Computed values

LDA predicts that BiSbSe3 (R3m) (R3m order with 50% unlike pairs) (remark: doubtful: it includes the strain energy of another functional's geometry) has a relative energy taking the R3m atomic ordering with 33% unlike-species pairs as zero of -2.489 meV per atom.